Sc3Ti2TaN6 (C2/m), W substituting for Ti, 1 in 6 by r²SCAN => substitution energy 3.5 eV
Ca4Bi6O13 (Pm, No. 6), substitutional Ba impurity at the Ca site (BaCa), 1 of 8 replaced by MACE-MPA-0 (machine-learned potential) => substitution energy 1.0 eV
InGa2P3 (Pmn2_1, No. 31), substitutional Ge impurity at the P site (GeP) (next to 1 Ga and 3 In), 1 of 12 replaced by r²SCAN => substitution energy 1.7 eV
SrNbNO2 (P4mm, No. 99), substitutional Y impurity at the Sr site (YSr), 1 of 8 replaced by BEEF-vdW => substitution energy 0.0 eV
magnesium peroxide (Pa-3, No. 205), substitutional Be impurity at the Mg site (BeMg), 1 of 16 replaced by r2SCAN+rVV10 (remark: doubtful: it includes the strain energy of another functional's geometry) => substitution energy 1.7 eV
SbTe (P-3m1, No. 164), substitutional As impurity at the Sb site (AsSb) (site 1 of 3), 1 of 24 replaced by SevenNet-0+D3(BJ) (machine-learned potential) => substitution energy 0.3 eV
chalcopyrite silver aluminum disulfide (I-42d, No. 122), substitutional Pt impurity at the Al site (PtAl), 1 of 10 replaced by HSE => substitution energy 4.5 eV
β-GaSe (P63/mmc), Ir substituting for Ga, 1 in 16 by PET-OMat-S+D3(BJ) (machine-learned potential) => substitution energy 2.7 eV
ZrFe4Au (F-43m, No. 216), substitutional Al impurity at the Fe site (AlFe), 1 of 16 replaced by SevenNet-0 (machine-learned potential) => substitution energy -1.1 eV
SC16 gallium(III) arsenide, substitutional Sb impurity at the Ga site (SbGa), 1 of 32 replaced by r2SCAN+SOC (remark: doubtful: it includes the strain energy of another functional's geometry) => substitution energy 1.4 eV
Nb3Rh (Pm-3n, No. 223), substitutional Mo impurity at the Nb site (MoNb), 1 of 24 replaced by GGA-PBEsol => substitution energy 0.4 eV
ZnIn2 (Fm-3m, No. 225), substitutional Hg impurity at the In site (HgIn), 1 of 16 replaced by vdW-DF-cx (remark: doubtful: it includes the strain energy of another functional's geometry) => substitution energy -0.1 eV
double perovskite Ba2LuIrO6, substitutional Pt impurity at the Ir site (PtIr), 1 of 4 replaced by MACE-MPA-0 (machine-learned potential) => substitution energy 0.8 eV
Cd5HgS6 (P2, No. 3), substitutional Bi impurity at the S site (BiS) (next to 4 Cd), 1 of 12 replaced by r²SCAN => substitution energy 3.0 eV
IrGe4 (P3121), Bi incorporated on the Ir sublattice, site fraction 1/6 by PET-OMat-S (machine-learned potential) => substitution energy 3.3 eV
AlB2-type titanium diboride, substitutional Sr impurity at the Ti site (SrTi), 1 of 8 replaced by MACE-MPA-0 (machine-learned potential) => substitution energy 7.0 eV
CeRu2P2 (I4/mmm, No. 139), substitutional S impurity at the P site (SP), 1 of 10 replaced by r²SCAN => substitution energy 0.8 eV
enargite-type Cu3SbS4, substitutional Ga impurity at the Cu site (GaCu) (site 2 of 2), 1 of 12 replaced by SOGGA (remark: doubtful: it includes the strain energy of another functional's geometry) => substitution energy -0.7 eV
Mg3RuZn8 (P3m1, No. 156), substitutional Cd impurity at the Mg site (CdMg) (next to 1 Mg, 3 Ru and 12 Zn), 1 of 9 replaced by SevenNet-0 (machine-learned potential) => substitution energy 0.7 eV
MnRb2Se2 (Ibam), K incorporated on the Rb sublattice, site fraction 1/12 by BEEF-vdW (remark: not the ground state; doubtful: it includes the strain energy of another functional's geometry) => substitution energy 0.0 eV
L10 AuCu (P4/mmm), Zn substituting for Cu, 1 in 16 by r²SCAN => substitution energy -0.4 eV
cubic barium disilicide, substitutional As impurity at the Si site (AsSi), 1 of 16 replaced by r²SCAN => substitution energy -0.4 eV
Mg2GaAl3O8 (R3m), N substituting for O (next to 3 Al and 1 Mg), 1 in 32 by r2SCAN+rVV10 => substitution energy 6.2 eV
KGaPo2 (I4/mcm, No. 140), substitutional Ge impurity at the Ga site (GeGa), 1 of 8 replaced by HSE (remark: doubtful) => substitution energy 1.1 eV